First-principles data

CaAg2 (Imma), (110) top surface, current along [1-11], single crystal with fully diffuse surfaces / r²SCAN + a Boltzmann size-effect model (remark: not checked against measurements; its bulk resistivity comes from a calculation that missed its lab check) / electrical resistivity as a 5 nm thin film at 295 K: 26.8 μΩ·cm / electrical resistivity as a 10 nm thin film at 295 K: 18.1 μΩ·cm / electrical resistivity as a 20 nm thin film at 295 K: 13.2 μΩ·cm
clean Si(001)-2×1, gain peak (mostly the Sb-H stretch of SbH2 bonded to Si; the lower in wavenumber of 2 such) in the infrared difference spectrum (after less before, reacting groups only, field normal to the surface, 20 cm-1 line width) of the step SbH3(g) → SbH2* + H* (at the two atoms of one dimer (bare Si and bare Si)), 2.4 nm² cell / r²SCAN+rVV10 (remark: not checked against measurements; the product may have lower forms) / IR intensity increase ΔI per cell, as one line of the same peak height: 2.2 km/mol
reaction NH3* + F* → NH2* + HF* on Ru(0001) precovered with 13.8 O per nm², lateral cell area: 1.02 nm² / RPBE//rev-vdW-DF2 (remark: not checked against measurements; the layer rearranges into a higher form than its reference, and a lower one may exist) / reaction energy at infinite separation of the adsorbed species: -0.51 eV
zinc-blende gallium(III) phosphide (F$\bar{4}$3m), N–H complex ($\mathrm{N_{P}}$–$\mathrm{H_{i}}$), net charge -1 e / r2SCAN (remark: such values missed their lab check, which had only other elements; one k-point can split like atoms by about 0.3 eV) / average change in phosphorus 2p binding energy from its perfect-crystal value for 3 atoms 4.6 Å from the defect center (initial-state approximation): -0.27 eV
polar orthorhombic hafnium dioxide (Pca2$_{1}$), C–Sc complex ($\mathrm{C_{O}}$–$\mathrm{Sc_{Hf}}$), charge +3, at a 3-fold site of O, C1 symmetry, local vibrational mode: the 2nd highest of 3, an asymmetric O-C-O stretch / HSE06 at r²SCAN's lattice (remark: its lab check passed, but had no case like this) / harmonic vibrational frequency: 1245 1/cm
NH$_{2}$/NH-terminated a-Si$_{3}$N$_{4}$ (4.3 NH$_{2}$ nm⁻², 4.3 NH nm⁻²), etch step (*N)3SiF + HF(g) + HF(g) → (*N)2SiF2 + *NH + HF(g) (HF breaking the Si-N back bond, with a second HF as the proton's relay), cleavage of the 1.74 Å bond of the Si initially coordinated by F at 1.61 Å and N at 1.74, 1.74 and 1.75 Å, cell area 1.16 nm² / r²SCAN+rVV10 (remark: a proton is already shared or passed in the adsorbed state; one patch of a glass that a learned potential made; one site of one small amorphous model; the surface is metastable, as it has a lower form) / ZPE correction to E$_{a}$ (adsorbed state → TS): 0.04 eV / zero-point correction ΔE$_{ZPE}$ to the adsorption energy of the co-adsorbed reactant pair: 0.14 eV
bare Pt(111), ordered monolayer of the carboxylic acid C8H8O2 (R-COOH → RCOO* + ½ H2, R = benzyl), 4.28 molecules per nm², 2 per cell / rev-vdW-DF2 (remark: this kind of calculation missed its lab check; such tilts were far too large) / average tilt of the tails away from the perpendicular to the surface: 65.5 degrees
surface reaction cyclo[CH(SiH)CHCHCHCH]* → (Cp)* + SiH* over the (110) surface of tetragonal MoSi$_{2}$, Mo/Si-terminated / harmonic transition-state theory on RPBE//rev-vdW-DF2 / log10 of the forward rate constant in s⁻¹ at 200 °C: 7.8 / log10 of the forward rate constant in s⁻¹ at 300 °C: 8.9 / log10 of the forward rate constant in s⁻¹ at 400 °C: 9.6 / log10 of the reverse rate coefficient in s⁻¹ per surface site at 300 °C, for unit coverages of the reacting species: 8.4
amorphous indium zinc oxide with an atomic In:Zn ratio of 5:1, O atom (bonded to 3 In; 2.88 Å from the defect) at interstitial H (charge -1; as a hydroxyl; nearest metals In at 2.7 Å, In at 2.7 Å, In at 2.9 Å, In at 3.3 Å and In at 3.3 Å) / r2SCAN (remark: not checked against measurements; a learned potential made the glass; metals trap two of the electrons, and in HSE06 such forms are almost never as stable as charge +1; includes a lasting rearrangement of the glass; without the cell's charged background, about 0.2 eV higher per unit of positive charge; with the core hole its sign may differ) / initial-state O 1s core-level binding energy shift relative to the O average in the defect-free film: -0.32 eV / initial-state ΔBE(O 1s) vs. the same atom without the defect: -0.04 eV
dimerized Ge(100)-(2×1) slab with one Ge–OH and one Ge–H bond per dimer (all Ge–OH on the same side of the row), band of the Ge-O stretch of OH bonded to Ge (4 modes per cell) at the reacting site before the step O-H* + SiMe3(NMe2) → O-SiMe3* + HNMe2, A$_{cell}$ = 1.3 nm² / r²SCAN+rVV10 (remark: not checked against measurements) / out-of-plane IR intensity per cell: 100 km/mol
tetragonal lead titanium oxide, substitutional Ir on the Pb site / r2SCAN / Bader charge on Ir for defect charge state q = +3: 1.95 e / Bader charge on Ir for defect charge state q = +2: 1.62 e / Bader charge on Ir for defect charge state q = +1: 1.28 e / Bader charge on Ir for defect charge state q = 0: 0.94 e / Bader charge on Ir for defect charge state q = -1: 0.60 e
MoOF4 adsorbed on Mo(110) precovered with 3.6 C2H5 per nm², 1.12 nm² cell / r²SCAN+rVV10//rev-vdW-DF2 (remark: the same calculation in rev-vdW-DF2 missed its lab check on clean surfaces; the layer rearranges into a higher form than its reference, and a lower one may exist; it may split as it lands) / adsorption energy (negative values indicate binding): -4.26 eV / change in E$_{ads}$ with respect to the pristine surface (positive = less strongly bound): -0.06 eV
single quintuple layer of Al$_{2}$SeTe$_{2}$ in the α-In$_{2}$Se$_{3}$ type with Te-Al-Se-Al-Te atomic sheets from the bottom, coherent polarization switching at fixed lattice, from fourfold-coordinated metal at the bottom and sixfold at the top, s = path length over all atoms / r²SCAN+rVV10 (remark: not checked against measurements) / middle-anion height above the mean metal plane at s = 0.31 Å: 0.39 angstrom / middle-anion height above the mean metal plane at s = 0.6 Å: 0.36 angstrom / middle-anion height above the mean metal plane at s = 0.88 Å: 0.32 angstrom / middle-anion height above the mean metal plane at s = 1.17 Å: 0.26 angstrom / middle-anion height above the mean metal plane at s = 1.46 Å: 0.20 angstrom / middle-anion height above the mean metal plane at s = 1.75 Å: 0.13 angstrom
HfZrO4 (Pc), interstitial N, net spin 0 μB at charge +3 and 1 μB at charge +2, in a metastable form at charge +3 / r2SCAN (remark: a lower electronic state was found; such values missed their lab check) / full width at half maximum of the emission band at 0 K for electron capture at charge +3: 0.51 eV
interstitial P in the Nb(110) subsurface, 1.6 P atoms/nm², lowest-energy site 2.15–4.3 Å below the surface / RPBE on rescaled rev-vdW-DF2 geometries (remark: the same calculation in rev-vdW-DF2 missed its lab check on pure metals) / reaction energy ΔE for PH$_{3}$(g) → absorbed P + 3/2 H$_{2}$(g) (ΔE < 0 exothermic): 0.10 eV / ΔE relative to on-surface P: 2.00 eV
fluorinated anatase TiO2(101), with 10.3 F per nm², reaction Ti* + 4 F* + 2 NH3(g) → Ti vacancy + TiF4(NH3)2(g) at a top Ti atom (originally bonded to 4 O and 2 F), 1.16 nm² cell / rev-vdW-DF2//r²SCAN+rVV10 (remark: not checked against measurements) / overall reaction energy per removed atom: 1.55 eV